r2SCAN + transition-state theory predicts that oxygen vacancy in amorphous In–Ga–Zn–O (In:Ga:Zn = 1:1:2) (number of atoms: 162, sample index: 4) (remark: a learned potential made the glass; not checked against measurements; corrected for the glass's own relaxation) has a log₁₀(D / cm² s⁻¹) in charge state +2 at 100 °C of -18.3, a log₁₀(D / cm² s⁻¹) in charge state +2 at 200 °C of -14.6, a log₁₀(D / cm² s⁻¹) in charge state +2 at 300 °C of -12.3 and a log₁₀(D / cm² s⁻¹) in charge state +2 at 400 °C of -10.8.

r2SCAN ΔSCF on r2SCAN+rVV10 geometries predicts that a surface Al atom (bonded to H and 3 N; 0.1 Å below the adsorbate-free surface's top heavy atom) beside intact adsorbed SiH2I2 on clean (10-10) surface of AlN (adsorbate coverage of 1.08 per nm²) (remark: its lab check passed, but had no case like this; its calibration, in a metal, may not carry over; at best metastable, as a reacted form is lower) has an Al 2p3/2 binding energy (referenced to the vacuum level of the adsorbate-free surface, calibrated to one measured line) of 78.55 eV.

DFT (r2SCAN) predicts that Bi at the Cu(111)/Ta-terminated rock-salt TaN(111) coincidence interface (areal solute density 1/0.72 nm⁻², commensurate 13:9 surface cells, θ = 13.9°, ε(TaN) = -2.3%, -2.3%) (remark: not checked against measurements; an idealized interface, with no sites tried inside the TaN; the partner has distorted; the conductor would break within itself first) has a free-surface segregation energy of a substitutional solute in bulk copper, segregated to the TaN fracture surface (negative if bound) of -4.07 eV.

r2SCAN+rVV10 gives the band of the C-H stretch of CH bonded to two C and Ru (4 modes per cell) at the reacting site after the step O-H* + Ru(EtCp)(dmpd) → O-Ru(EtCp)* + Hdmpd (dmpd = 2,4-dimethylpentadienyl) on hydroxyl-terminated monoclinic HfO2(-111) with 2.3 terminal and 2.3 bridged OH per nm² (1.3 nm² supercell) (remark: such values missed their lab check in r2SCAN+rVV10; the product may have lower forms) a lowest harmonic normal-mode frequency within the band of 3170 1/cm and an upper end of the band's harmonic frequency range of 3220 1/cm.

RPBE//rev-vdW-DF2 predicts that CF2C(O)CHC(CF3)O* → CF3C(O)CHC(CF)O* + F* on η2-CuAl(001) (Al/Cu-terminated, axis convention b < c < a) (remark: not checked against measurements) has a ΔEr (each adsorbed species calculated separately) of -1.72 eV.

binary-encounter-Bethe (BEB) theory on G0W0 levels//ωB97X-D3(BJ) predicts that gaseous OsO3 (name: osmium trioxide) (remark: not checked against measurements) has a total electron ionization (EI) cross-section maximum of 8.85 Å² and an electron energy E_max at peak ionization cross section of 94 eV.

LAK on r2SCAN geometries predicts that an O atom (bonded to 2 In and 1 Ga; 3.78 Å from the defect) at interstitial H (charge -1; as a hydroxyl; nearest metals Ga at 2.4 Å, Ga at 2.5 Å, In at 2.6 Å, Ga at 2.7 Å and In at 2.9 Å) in amorphous 2:3:1 indium-gallium-zinc oxide (remark: such values missed their lab check; a learned potential made the glass; it may ionize in a larger cell; metals trap two of the electrons, and in HSE06 such forms are almost never as stable as charge +1) has a C_Q (e²qQ/h) of ¹⁷O of 5.08 MHz.

PBEsol on HSE06 geometries predicts that a Si dangling bond (backed by three Si, a model of the Pb1 centre) with Sb in place of the Si (charge 0; 0.3 Å into the Si from the interface; nearest its centre are Sb at 0.0 Å, Si at 2.6 Å and Si at 2.6 Å) in a stack of SiO2/Si(001) (remark: atoms' shifts narrowly missed their lab check; one small model of the interface) has a defect-induced initial-state Si 2p binding-energy shift averaged over 2 atoms 2.6 Å from the defect center (lower-valued of 2 site types at that distance) of 0.11 eV, a defect-induced initial-state Si 2p binding-energy shift for one atom 2.6 Å from the defect center (higher-valued of 2 site types at that distance) of 0.16 eV, a defect-induced ΔEB(O 1s) (initial state, averaged over 2 atoms 3.4 Å from the defect center) of 0.03 eV, an initial-state O 1s BE with the defect minus that without it, for one atom 3.5 Å from the defect center of 0.03 eV, a defect-induced ΔEB(O 1s) (initial state, averaged over 2 atoms 3.6 Å from the defect center) of 0.04 eV and an initial-state O 1s BE with the defect minus that without it, for one atom 3.7 Å from the defect center of 0.05 eV.

r2SCAN+rVV10 gives a supported Ag5 cluster on low-cristobalite SiO2(101) covered with OSiMe3 at 2.4 groups/nm² and OH at 2.4 groups/nm² (most stable three-dimensional or standing geometry) (remark: may include a change of the surface itself; an atom lies within the surface) a minimum intra-cluster Ag-Ag bond length of 2.65 Å, a d_min to surface O of 2.47 Å, an overall charge state of the cluster from Bader charge analysis of 0.06 e, a Hirshfeld net spin population N↑ − N↓ of the cluster of 0.8 μB and an energy to detach the cluster from the support with its shape held frozen (positive if bound) of 1.28 eV.

r2SCAN ΔSCF on r2SCAN+rVV10 geometries gives a Si atom (in C5H16NSi, which has no bond to the surface; bonded to 3 C and N) of reacted SiMe3(NMe2) (turned into C5H16NSi (with H from the slab, with no bond to the surface)) on GaN(0001) with 0.75 ML OH and 0.25 ML H2O together capping every top Ga atom (adsorbate coverage of 0.95 per nm²) (remark: not checked against measurements; the slab has an unscreened polarization field; the surface is metastable, as it has a lower form; other products may be lower) a binding-energy shift ΔEB of the Si 2p3/2 level from that of Si bound to N and 3 C in gaseous (CH3)3SiN(CH3)2 of 1.14 eV, an initial-state Si 2p3/2 core-level shift vs. Si bonded to N and 3 C in gas-phase Me3SiNMe2 of 2.04 eV and a CLS_FS of Si 2p3/2 with respect to Si bonded to N and 3 C in gaseous SiMe3(NMe2) of -0.90 eV.

DD-PBE0 on HSE06 geometries gives interstitial Si in 4H-SiC (P63mc) (4H polytype, charge +1, spin 1/2, about C1 symmetry, nucleus: C with 4 Si at 1.82 to 1.89 Å, 3.71 Å from the atom with the most spin) (remark: this charge is never the stable one; probably depends on the cell's size; sensitive to the k-mesh) a ¹³C isotropic hyperfine parameter a_iso of 42.4 MHz, a dipolar part of the ¹³C hyperfine interaction, (A∥ − A_iso)/2 of 0.37 MHz and a spin density integrated over the atom's Voronoi cell of 0.011 electrons.

PBE0-D3(BJ)//ωB97X-D3(BJ) predicts that the reactant complex (RC) of the protolysis IrCl3(g) + H2O2(g) → Ir(OOH)Cl2(g) + HCl(g) (2S+1 = 3) (remark: not checked against measurements; strong spin-orbit coupling is left out) has a H_rel (298 K, separated reactants as zero) of -101.0 kJ/mol.

r2SCAN+rVV10 predicts that the etch step ClF3(g) → Cl (on 3 Ta) + 3 F (each on 3 Ta) (ClF3 breaking its Cl-F bond) on adsorbate-free θ-phase TaN(0001) ending in Ta (surface unit cell of 0.89 nm²) (remark: its electronic state is in doubt; the surface is metastable, as it has a lower form) has a ZPE correction to the reaction energy (separated reactants → product) of 0.04 eV.

r2SCAN-D4//ωB97X-D3(BJ) predicts that the homogeneous gas reaction in which WO(C2H5)F3 and Zn(C2H5)2 swap ligands to yield WO(C2H5)2F2 and Zn(C2H5)F (remark: not checked against measurements; the saddle lies below the separated products) has a H(TS) − H(separated reactants) at 298 K on the singlet (S = 0) surface of -9.2 kJ/mol.

rev-vdW-DF2//r2SCAN+rVV10 gives the ligand transfer F* + TiCl4 → Cl* + TiFCl3, which hands Cl to a top Y atom (originally bonded to 8 F) on YF3(010) (1.66 nm² cell) (remark: r2SCAN+rVV10 missed its lab check on barriers; a higher saddle may lie on the way; a lower path may exist; the saddle may be that of another motion) an activation barrier relative to the adsorbed state of 0.54 eV, an energy of the TS referenced to the separated reactants of -0.19 eV and a transition-state energy relative to the adsorbed products of 0.62 eV.

rev-vdW-DF2 gives the reaction Pt(CH3)3(Cp)* → Pt(CH2)(CH3)2(Cp)* + H* on Si-terminated PtSi(011) (axes b < a < c) precovered with 5.7 Cl per nm² (1.58 nm² cell) (remark: this method missed its lab check on clean surfaces' barriers; the surface itself rearranges; the layer rearranges into a higher form than its reference, and a lower one may exist) an activation energy from the adsorbed reactant of 2.75 eV and an ETS − E(gas-phase reactant) of 2.32 eV.

rev-vdW-DF2 predicts that the HfSSe/HfS2 heterobilayer (HfSSe on top, ordered S-Hf-Se from the bottom) under interlayer sliding from AbC AbC to AbC BcA stacking (stacking sequence read from the bottom up, capital letters denote anions, lattice-matched by strain) (remark: not checked against measurements) has an a of 3.645 Å, a change in the potential step ΔV = V(vacuum above) − V(vacuum below) of -5.2 mV and a switchable 2D sheet polarization (half the size of the change in dipole per area normal to the plane) of 0.023 pC/m.

optB86b-vdW on r2SCAN geometries predicts that aluminum diffusing by the vacancy mechanism in cubic RuSi (Pm-3m) (substituting for Si, as a complex with a vacant Si site) (remark: not checked against measurements; activation energies built on it missed their lab check) has an activation energy for migration in three dimensions of 2.35 eV and a peak energy of the highest impurity–vacancy exchange step, measured from the most strongly bound impurity–vacancy pair of 2.35 eV.

r2SCAN+rVV10 on r2SCAN geometries predicts that one impact of a neutral 25 eV Ar atom on chlorine-terminated germanium (100) in the 2×1 reconstruction (one Cl at each end of every dimer) (incident normally, aim point 0.1 Å from the uppermost atom, Cl, path passing Cl 2.0 Å above the top at 0.10 Å and Ge at the top at 0.69 Å, slab at 0 K, at the instant the projectile feels the largest force) (remark: not checked against measurements; one trajectory, not a mean) has a potential energy change ΔE_pot from the resting slab and far-off projectile of 14.04 eV.

hybrid DFT (HSE06) gives a complex of a tantalum atom occupying a hafnium lattice site and an interstitial hydrogen atom in ordered Hf0.5Zr0.5O2 (Pc) (ordered alloy, lowest-energy configuration for each charge state) (remark: the supercell may bias an open shell's anisotropy; a charge isn't stable at this strain; not checked against measurements) a ΔE_form (+2% biaxial strain, (001) plane, q = -1, EF at VBM) of 74 meV.

RPBE//rev-vdW-DF2 gives CH3CH(CH3)OH* on N(CH3)2-precovered Mo(110), 4.5 N(CH3)2 nm⁻² (1.12 nm² surface supercell) (remark: the same calculation in rev-vdW-DF2 missed its lab check on clean surfaces) a ΔE_ads (negative for stable adsorption) of 0.17 eV.

HSE06 ΔSCF on r2SCAN+rVV10 geometries predicts that an I atom (bonded to Si, and to Si of the surface; one of 2 alike) of intact adsorbed SiH2I2 on clean β-Si3N4(0001) surface (adsorbate coverage of 0.67 per nm²) (remark: its lab check passed, but had no case like this; the surface is metastable, as it has a lower form; at best metastable, as a reacted form is lower) has an I 3d5/2 binding energy (referenced to the vacuum level of the adsorbate-free surface, calibrated to one measured line) of 627.05 eV.

hybrid DFT (HSE06) predicts that an interstitial ruthenium atom in hexagonal MoTe2 (remark: a lower state may be missing; this method missed its lab check) has a highest thermodynamically stable charge state of 1 e.

r2SCAN with half a core hole predicts that an O atom (neighbours In at 2.13 Å (which has 5 O), In at 2.17 Å (5 O), Zn at 2.20 Å (5 O), In at 2.22 Å (5 O)) in amorphous 3:1:2 indium-gallium-zinc oxide (melt-quench model no. 7, without defects, 1 eV smearing, energy calibration from the experimental ZnO peak position) (remark: not checked against measurements; a learned potential made the glass) has a σ_peak (O K-edge absorption, 1st of 3 peaks) of 0.92 Mb, an O K-edge absorption cross section at the 2nd of 3 peaks of 1.00 Mb and an O K-edge absorption cross section at the 3rd of 3 peaks of 0.76 Mb.

rev-vdW-DF2 predicts that H out-diffusion at Al-terminated Al3Ti(110) (surface coverage of 10.0 H atoms per nm², 7 per supercell, most weakly adsorbed atom going from its most favorable site no deeper than 2.15 Å to its most favorable surface site, the rest left on the surface) (remark: not checked against measurements) has an overall barrier height excluding zero-point energy of 0.11 eV, a change in the energy barrier on including zero-point energy of 0 eV and a prefactor of the rate constant at 300 °C of 9e+12 s⁻¹.

PBE0-D3(BJ)//ωB97X-D3(BJ) predicts that the protonolysis reaction Rh(CH2CHCH2)(CO)2(g) + PH3(g) → Rh(PH2)(CO)2(g) + CH3CHCH2(g) (remark: the same calculation in ωB97M-V missed its lab check on activation energies) has a H(TS) − ΣH(isolated starting reactants) at 298 K for step 1 of 2 on the singlet path of 37.6 kJ/mol.

harmonic transition-state theory on RPBE//rev-vdW-DF2 predicts that the reaction SiH4* → SiH3* + H* on Si-terminated IrSi(011) (axes b < a < c) precovered with 4.4 PF3 per nm² (1.57 nm² surface supercell) (remark: an adsorbed state may be short-lived; the saddle is mainly another motion than the bond's breaking) has a log₁₀(k_−1/s⁻¹), reverse step, per site with θ = 1 for each reacting adsorbate, T = 300 °C of 8.7.

HSEsol predicts that a scandium atom occupying a germanium lattice site in argutite (GeO2) (lowest-energy structure taken separately for each charge) (remark: not checked against measurements) has an algebraically smallest eigenvalue of Pij, the elastic dipole tensor, in the -1 charge state with EF at the valence-band edge (positive if the crystal expands) of 8.9 eV, an intermediate principal value of the force dipole tensor (elastic dipole, positive for dilation of the crystal) in the -1 charge state, EF at the valence band top of 18.3 eV and an elastic dipole tensor, max. principal value (q = -1, EF at VBM, > 0 for expansion) of 18.5 eV.

HSE06 on r2SCAN geometries predicts that an In atom (bonded to 6 O; 3.85 Å from the defect) at an O vacancy holding one H (charge -1; as H on metal; the missing O was bonded to 1 In and 3 Zn; nearest metals Zn at 1.9 Å, Zn at 2.1 Å, Zn at 2.1 Å, In at 2.2 Å and Zn at 3.1 Å) in amorphous ternary oxide containing indium and zinc in a mole ratio of 1 to 3 (remark: such values missed their lab check, which had only other elements; a learned potential made the glass; it may ionize in a larger cell; metals trap two of the electrons, and in HSE06 such forms are almost never as stable as charge +1) has a ¹¹⁵In C_Q of -223 MHz.

DFT (r2SCAN) gives K on Zr's site in ZrO2 (Pca21) a K–O nearest-neighbour bond length for charge +1 of 2.43 Å and an off-centre displacement of the K atom at charge +1 of 0.50 Å.

G0W0@ωB97X-D3(BJ)//ωB97X-D3(BJ) gives gaseous SnF(OH) (name: fluoro(hydroxo)tin) an EB of occupied level 1 (numbered from the HOMO, degenerate levels grouped) of 10.7 eV.

LAK on r2SCAN geometries gives a Ga atom (bonded to 4 O; 3.07 Å from the defect) at an O vacancy holding one H (charge +1; as H on metal; the missing O was bonded to 3 Ga; nearest metals Ga at 1.9 Å, Ga at 2.1 Å, Ga at 2.4 Å, Ga at 3.4 Å and Ga at 3.6 Å) in amorphous In-Ga oxide (In:Ga = 1:5) (remark: such values missed their lab check; a learned potential made the glass; includes a lasting rearrangement of the glass; the sign means little, as η is near 1) a nuclear quadrupole coupling constant C_Q of ⁷¹Ga of 11.3 MHz.